Calculated properties

formula & space group & theory & ħω_p [eV] & root-mean-square Fermi velocity [×10⁵ m/s] & bulk resistivity × electron mean free path [×10⁻¹⁶ Ω m²] & ħω_p,min [eV] & largest principal plasma frequency [eV] & best-axis ρλ [×10⁻¹⁶ Ω m²] \\
\hline
tetragonal Ca$_2$Ni$_3$P$_4$Rh & P$\bar{4}$m2 & r2SCAN meta-GGA & 3.47 & 3.56 & 17.0 & 2.51 & 3.87 & 13.6 \\
hexagonal As$_2$GeRu$_3$Sc$_3$ & P$\bar{6}$2m & r2SCAN meta-GGA & 3.71 & 5.68 & 21.2 & 1.19 & 6.20 & 7.83 \\
tetragonal Ca$_2$PtZn & P4/mmm & r2SCAN meta-GGA & 5.64 & 7.50 & 12.3 & 5.34 & 6.20 & 10.1 \\
orthorhombic AsCr$_2$MnO$_8$ & Cmmm & r2SCAN+U & 1.30 & 1.86 & 58.2 & 0.83 & 1.50 & 42.6 \\